DFT results

Calculations on Ba2AlO4 (I4/mmm) with PBEsol (remark: without LO-TO splitting) yield a highest-frequency Γ mode without LO–TO splitting of 516 cm^-1.